Simulation summary

| Formula | Symmetry | System | Theory | Result | lab value |
|---|---|---|---|---|---|
| InCuAgCo | P3m1 | - | DFT-PBEsol | cell length a 4.978 angstrom; length of lattice vector c 9.113 angstrom; crystallographic density D_x 8.793 g/cc; avg. NN distance r_NN 2.574 angstrom; avg. distance from In to its 9 NNs 2.749 angstrom | - |
| Al6Ca4O13 | I-43m | - | DFT-PBE | cell length a 8.893 angstrom | a = 8.86 Å (sodalite type, single crystal, X-ray diffraction) |
| 15R-SiC | R3m | - | DFT-r2SCAN | cell length a 3.078 angstrom; length of lattice vector c 37.77 angstrom | a = 3.073, c = 37.7 Å (15R1 (cchch stacking), hexagonal axes) |
| V3Bi3N8 | Pm | Si substitutional on Bi (site 1 of 3), substituted fraction x = 1/6 | DFT (LDA) | cell length a 7.586 angstrom; lattice parameter b 3.249 angstrom; length of lattice vector c 8.674 angstrom; average bond length at the dopant site (3 nearest neighbors) 1.687 angstrom; per-atom volume change ΔV/V_0 -0.355 % | - |